Formula  Symmetry  Functional  Result
monoclinic Bi3Te4O10Cl5  C2/m  r²SCAN+rVV10  nearest neighbours (Te–O) 1.83 Å; nearest neighbours (Bi–O) 2.20 Å; nearest neighbours (Bi–Cl) 2.67 Å; nearest neighbours (Te–Cl) 3.03 Å; nearest neighbours (Cl–O) 3.18 Å
tetragonal Rb3Mn2F7  I4/mmm  r²SCAN+U  nearest neighbours (Mn–F) 2.10 Å; nearest neighbours (Rb–F) 2.78 Å
Y6P2Se3S  C2/m  r²SCAN  nearest neighbours (Y–P) 2.73 Å; nearest neighbours (Y–S) 2.78 Å; nearest neighbours (Y–Se) 2.93 Å
Gd2AgAl3  R-3m  r²SCAN  nearest neighbours (Ag–Al) 2.77 Å; nearest neighbours (Gd–Al) 3.26 Å
C11H20N2O2  Pc  r²SCAN+rVV10  nearest neighbours (H–N) 1.02 Å; nearest neighbours (C–H) 1.09 Å; nearest neighbours (C–O) 1.22 Å; nearest neighbours (C–N) 1.35 Å
triclinic Ni3ZnSi2  P1  r²SCAN  nearest neighbours (Ni–Si) 2.22 Å; nearest neighbours (Ni–Zn) 2.39 Å
orthorhombic Sc6Ni2Ga  Immm  r²SCAN  nearest neighbours (Ni–Ni) 2.33 Å; nearest neighbours (Sc–Ni) 2.53 Å; nearest neighbours (Sc–Ga) 2.80 Å
monoclinic Ba2PtAu  P21/m  r²SCAN  nearest neighbours (Pt–Au) 3.02 Å; nearest neighbours (Ba–Pt) 3.27 Å
triclinic C10H15CaNO9P2  P-1  r²SCAN+rVV10  nearest neighbours (Ca–O) 2.28 Å
monoclinic YSc2Hf  C2/m  r²SCAN  nearest neighbours (Hf–Hf) 2.86 Å; nearest neighbours (Sc–Hf) 3.07 Å; nearest neighbours (Y–Hf) 3.16 Å
trigonal La2HgI6  P-31m  r²SCAN+rVV10  nearest neighbours (La–I) 3.17 Å; nearest neighbours (Hg–I) 3.64 Å
BaIrCuZn  R3m  r²SCAN  nearest neighbours (Ir–Zn) 2.53 Å; nearest neighbours (Cu–Zn) 2.55 Å; nearest neighbours (Ba–Cu) 3.00 Å
ScNiGe  Pnma  r²SCAN  nearest neighbours (Ni–Ge) 2.37 Å; nearest neighbours (Sc–Ni) 2.78 Å
Tm4Ir7Ge6  Im-3m  r²SCAN  nearest neighbours (Ir–Ge) 2.57 Å; nearest neighbours (Tm–Ir) 2.93 Å
NiFeCrO4 spinel  P4122  r²SCAN+U  nearest neighbours (Fe–O) 1.89 Å; nearest neighbours (Cr–O) 1.97 Å; nearest neighbours (Ni–O) 2.04 Å
orthorhombic FrAuPo  Pmma  r²SCAN+rVV10  nearest neighbours (Au–Po) 2.71 Å; nearest neighbours (Fr–Au) 3.75 Å
Mg7FeSi4O16  P-1  r²SCAN+U  nearest neighbours (Si–O) 1.62 Å; nearest neighbours (Mg–O) 2.04 Å; nearest neighbours (Fe–O) 2.12 Å
monoclinic SrCaY2Se4  P2/m  r²SCAN+rVV10  nearest neighbours (Y–Se) 2.87 Å; nearest neighbours (Ca–Se) 2.96 Å; nearest neighbours (Sr–Se) 3.01 Å
orthorhombic K2HgF4  Fdd2  r²SCAN  nearest neighbours (Hg–F) 2.21 Å; nearest neighbours (K–F) 2.55 Å
rhombohedral Na3USb3Se8  R-3m  r²SCAN+rVV10  nearest neighbours (U–Se) 2.85 Å; nearest neighbours (Sb–Se) 2.87 Å; nearest neighbours (Na–Se) 2.99 Å
KBeInF6  P21/m  r²SCAN  nearest neighbours (Be–F) 1.53 Å; nearest neighbours (In–F) 2.13 Å; nearest neighbours (K–F) 2.72 Å
monoclinic RbKNaBP2  C2/m  r²SCAN+rVV10  nearest neighbours (B–P) 1.77 Å; nearest neighbours (Na–P) 2.88 Å; nearest neighbours (K–B) 3.15 Å; nearest neighbours (Rb–B) 3.32 Å
Ba4Ge5Si2  P2/m  r²SCAN  nearest neighbours (Si–Si) 2.36 Å; nearest neighbours (Ge–Si) 2.46 Å; nearest neighbours (Ge–Ge) 2.57 Å; nearest neighbours (Ba–Ge) 3.38 Å
tetragonal SrPbSnBr6  P42nm  r²SCAN+rVV10  nearest neighbours (Sn–Br) 2.96 Å; nearest neighbours (Pb–Br) 3.01 Å; nearest neighbours (Sr–Br) 3.01 Å